We ran ωB97X-V on the transition state for conversion of RuH₂(PF₃)₄ and HCl into RuHCl(PF₃)₄ and H₂ by homogeneous vapor-phase protonolysis (on the singlet surface) and found that its H-H distance (forming bond) is 1.99 Å and its H-H Mayer bond order (forming bond) is 0.02.